DFT results

When GaMg2LaO5 in P-1 is calculated with r²SCAN, the formation energy is -2.9 eV per atom. We ran r2SCAN+rVV10 on Fe2SiO3Se in Pbam and found that its formation energy is -1.8 eV per atom. When Fe2CaNaTe4 in P2/m is calculated with r²SCAN, the formation energy is -0.6 eV per atom. When W3Ru3Cd in Cm is calculated with r²SCAN, the formation energy is 0.1 eV per atom. We ran r²SCAN on Sr5BaAs3 in Cmmm and found that its formation energy is -1.0 eV per atom. We ran r2SCAN+rVV10 on Sn3O4 in P4_2/mbc and found that its formation energy is -1.6 eV per atom. When La2Ni2Se5 in P42/m is calculated with r2SCAN+rVV10, the formation energy is -1.3 eV per atom. We ran r²SCAN on BeCo6Si12 in C2/m and found that its formation energy is -0.3 eV per atom. We ran r²SCAN on Pd2ZnSiO5 in P222_1 and found that its formation energy is -1.6 eV per atom. We ran r²SCAN on GaCuO in P-3 and found that its formation energy is -1.1 eV per atom. When Bi4TeS5 in Cmc21 is calculated with r2SCAN+rVV10, the formation energy is -0.4 eV per atom. When FrWCl7 in P-1 is calculated with r²SCAN, the formation energy is -1.3 eV per atom. When FeGaB in Cmcm is calculated with r²SCAN, the formation energy is 0.0 eV per atom. We ran r2SCAN+rVV10 on WZrO5 in P2_1/c and found that its formation energy is -2.9 eV per atom. We ran r²SCAN on perovskite NiLiH3 and found that its formation energy is -0.3 eV per atom. When SrMnWO6 in P-1 is calculated with r2SCAN+U, the formation energy is -2.4 eV per atom. When SnPb8Cs4 in I4mm is calculated with r2SCAN+rVV10, the formation energy is -0.3 eV per atom. We ran r²SCAN on TaW in R-3m and found that its formation energy is 0.0 eV per atom. When RuCu2O3 in P-1 is calculated with r²SCAN, the formation energy is -0.8 eV per atom. We ran GGA-PBEsol on VRuAs in Pnma and found that its formation energy is -0.3 eV per atom. When Al2Ni2ScSi in Pmmn is calculated with r²SCAN, the formation energy is -0.7 eV per atom. When Rh3MnSb4 in Pmc2_1 is calculated with r2SCAN+rVV10, the formation energy is -0.4 eV per atom. We ran r²SCAN on MoTi2N4 in Pnnm and found that its formation energy is -1.3 eV per atom. We ran r²SCAN on K3CrMn2P3 in Cmme and found that its formation energy is -0.6 eV per atom.